formula; symmetry; case; functional; remark; result; lab value
tetragonal Mg₂MnAu₉; No. 123; neutral gold vacancy (site 1 of 4), cell size N_atoms = 24; GGA-PBEsol; -; "spin polarization ratio near the Fermi energy -16.13 %; total magnetization of the cell 9.184 μ_B; highest spin magnetic moment among all atomic sites 4.226 μ_B"; -
monoclinic BeZn₃SeTe₃; No. 8; -; HSE; -; "lattice parameter along the a axis 15.43 Å; lattice constant b 4.171 Å; length of lattice vector c 7.230 Å; mass per unit volume 5.366 g/cm³; average nearest-neighbor distance 2.478 Å; β (conventional cell) 117.5 °"; -
tetragonal Ti₄Co; No. 87; iron incorporated on the cobalt sublattice, 1 out of 5; GGA-PBEsol; -; substitution energy E_sub 0.1 eV; -
rhombohedral zinc metastannate; No. 155; germanium incorporated on the tin sublattice, x_Ge = 7.14%; r2SCAN+rVV10; doubtful: the cell isn't fully relaxed; "calculated widest DOS gap near the Fermi level EF 1.882 eV; calculated ε(lowest unoccupied) − ε(highest occupied) 1.882 eV"; ZnSnO3 (phase not stated): band gap = 3.5 eV (1e+20 carriers per cm³)
rhombohedral InGaNAs(112̄0) surface; No. 160; 9.3 Å thick; GGA-PBEsol; -; surface energy γ 0.3 J/m²; -
filled β-manganese Mo₃Co₂N; -; neutral nitrogen vacancy, cell size N_atoms = 24; optB88-vdW; -; "N(E) within ~0.4 eV of EF 1.092 states/eV per atom; spin polarization ratio near the Fermi energy -24.85 %; total magnetization of the cell 6.994 μ_B; highest spin magnetic moment among all atomic sites 1.047 μ_B"; -
orthorhombic Sn₃Si₆C; No. 44; -; LDA; -; N(E) within ~0.2 eV of EF 0.128 states/eV per atom; -
SrRuAgP; P4/nmm; (100) surface, 4.0 Å film; r²SCAN; -; work function Φ 3.9 eV; -